{"formula": "α-alumina", "sg": "R-3c, no. 167", "case": "Sc(Al), charge +1, spin 1/2, about C1 symmetry, nucleus: Al with 6 O at 1.84 to 1.97 Å, 1.92 Å from the atom with the most spin", "xc": "HSE", "remark": "the isotropic part lacks core polarization", "²⁷Al principal hyperfine constant A_ii (smallest in magnitude) [MHz]": -12.2, "²⁷Al principal hyperfine constant A_ii (middle in magnitude) [MHz]": -14.9, "largest-magnitude principal value of the ²⁷Al hyperfine tensor [MHz]": -15.0}
{"formula": "wurtzite AlN", "sg": "P63mc", "case": "Hf on Al's site, charge -1, spin 1, about Cs symmetry, nucleus: Al with 4 N at 1.87 to 1.91 Å, 3.35 Å from the atom with the most spin", "xc": "HSE", "remark": "the ground state is unsure; the isotropic part lacks core polarization", "²⁷Al principal hyperfine constant A_ii (smallest in magnitude) [MHz]": 16.9, "²⁷Al principal hyperfine constant A_ii (middle in magnitude) [MHz]": 17.1, "largest-magnitude principal value of the ²⁷Al hyperfine tensor [MHz]": 19.7}